First-principles data

CsTlBrF₂ (Imm2, No. 44), -1% uniaxial strain parallel to [001]
functional: PBE
elastic strain energy: 0.152 meV per atom
σ (uniaxial, tension positive): -0.173 GPa

Ga2AlBSb4 (Cm)
functional: MACE-MPA-0 (machine-learned potential)
E_form: 0.06 eV atom⁻¹

Ti₂TaNbRu₄ (P4/mmm, No. 123), biaxial ε∥ = +2%, (001) plane
functional: PET-OMat-S (machine-learned potential)
V/N: 15.6 Å3/atom

RbOH (Cmcm), +2% biaxial strain in the (001) plane
functional: revPBE
remark: doubtful: it relaxed to a cell whose proportions differ from the given one's by over 8%
frequency of the lowest Γ-point optical mode (negative values denote imaginary frequencies): 48.55 cm-1

Sn₂CSi₅ (Cmm2, No. 35), -1% uniaxial strain parallel to [100]
functional: WC
calculated band gap Eg: 0.00 eV

TeBr₂ (P4₂/mnm, No. 136), pressurized to 1 GPa
functional: r2SCAN+D3(BJ)
effective mass of electrons: 0.48 m0

Pt₂Pd₃Ge₂Sn₃ (P3m1, No. 156), pressurized to 2 GPa
functional: PBEsol
calculated band gap Eg: 0.00 eV

In3Ga3N4Sb2 (P3m1)
functional: PBEsol
V/N: 17.7 Å3/atom

ordered CdS₀.₈Se₀.₂ (Imm2, No. 44)
functional: LDA
mh* (harmonic average over directions): 0.210 m0

ordered Sn₀.₂Ge₀.₁Si₀.₇ (Imm2, No. 44)
functional: PBEsol
remark: without LO-TO splitting
highest phonon wavenumber at q = 0 (without LO–TO splitting): 467 cm-1

Ag (Fm-3m)
functional: revPBE
density of electronic states g(E) within roughly 0.2 eV on either side of the Fermi level: 0.274 states/eV per atom
Fermi-surface average of vF: 13.93 10⁵ m/s

ScAlN2 (P-6m2)
functional: rSCAN
mh* (harmonic average over directions): 0.398 m0

Sn₄S₃Se₄Te (P3m1, No. 156), +3% uniaxial strain parallel to [0001]
functional: rev-vdW-DF2
V/N: 26.3 Å3/atom

NbP (I4₁md, No. 109), biaxial ε∥ = -1.5%, (100) plane
functional: PET-MAD-S 1.6+D3(BJ) (machine-learned potential)
V/N: 15.4 Å3/atom

Cs₂LiInCl₆ (P4/mmm, No. 123), +3.6% uniaxial strain parallel to [110]
functional: PBEsol
calculated band gap Eg: 0.98 eV

W4Se5Te3 (P3m1)
functional: PBE+D3(BJ)
calculated band gap Eg: 0.48 eV

PbSbAsO₆ (P-31c, No. 163), biaxial ε∥ = -1.2%, (0001) plane
functional: r2SCAN+rVV10
calculated band gap Eg: 2.65 eV

ZrW₃O₈ (P-4m2, No. 115)
functional: r²SCAN
remark: doubtful
density of electronic states g(E) within roughly 0.4 eV on either side of the Fermi level: 0.392 states/eV per atom

MgZn2S3 (Pmn21)
functional: PBE
remark: doubtful: it includes the strain energy of another functional's geometry
E_form: -1.01 eV atom⁻¹

NaTaSO₂ (P4/mmm, No. 123)
functional: LDA
remark: without LO-TO splitting
highest phonon wavenumber at q = 0 (without LO–TO splitting): 535 cm-1

ScAuGa (P63mc)
functional: PBE
a-axis length: 4.450 Å
unit-cell parameter c: 6.520 Å
density: 9.256 g cm⁻³
average nearest-neighbor distance: 2.710 Å
shortest Ga–neighbor distance in the first coordination shell: 2.583 Å
d_max from Ga to its first coordination shell: 2.583 Å

GdPtSn₂ (P4/mmm, No. 123)
functional: WC
magnetic moment: 1.74 μB per atom

MgCdZnSe₃ (P3m1, No. 156)
functional: r²SCAN
V/N: 25.8 Å3/atom

ordered Mg₀.₅Zn₀.₅Te (R3m, No. 160)
functional: PBEsol
calculated band gap Eg: 1.31 eV

ordered In₁.₅Al₀.₅O₃ (R3, No. 146)
functional: MACE-MPA-0+D3(BJ) (machine-learned potential)
remark: without LO-TO splitting
highest phonon wavenumber at q = 0 (without LO–TO splitting): 626 cm-1

Cd₃HgZn₂Te₆ (Cm, No. 8)
functional: HSE06@PBE
calculated band gap Eg: 1.12 eV

GeSe, isolated sheet, -3% equibiaxial in-plane strain
functional: PBEsol
EA: 3.38 eV

FeNiSi₂ (P2₁, No. 4), biaxial ε∥ = -1.5%, (001) plane
functional: PBE
V/N: 10.9 Å3/atom

Y₄As₂Te₃ (P-6m2, No. 187), with the lattice vectors of Y₄As₂Se₃
functional: PBEsol
calculated band gap Eg: 0.00 eV

MoW₃Se₆Te₂, isolated sheet
functional: PBEsol
a-axis length: 6.653 Å
b-axis length: 11.50 Å
average nearest-neighbor distance: 2.552 Å
distance between the outermost atomic planes: 3.556 Å

MgZnO2 (P-4m2), +1% biaxial strain in the (001) plane
functional: PBE
elastic strain energy: 0.691 meV per atom
mean biaxial stress (tension positive): 0.948 GPa

CsKH2F4 (I422), +2.4% biaxial strain in the (001) plane
functional: PBEsol
V/N: 16.6 Å3/atom